DFT results

Formula; Space group; Functional; Result; expt.
Y5Ni2Au2; Cmce; r²SCAN; "nearest neighbours (Ni–Ni) 2.30 Å; nearest neighbours (Y–Au) 2.94 Å; nearest neighbours (Y–Ni) 2.94 Å"; -
trigonal bismuth oxysulfide; P-3m1; r²SCAN; bulk modulus 106 GPa; -
rhombohedral bismuth chromite; R-3c; r²SCAN+U; magnetic moment 0.0 μB/atom; BiCrO3 (C2/c): saturation moment per atom = 0.01 μB (in a saturating field, approximate weak net moment of antiferromagnet, below 120 K)
monoclinic Cu1 Fe2 Ni8; C2/m; r²SCAN; "site moments (Fe) 3.10 μB; site moments (Cu) 0.06 μB"; -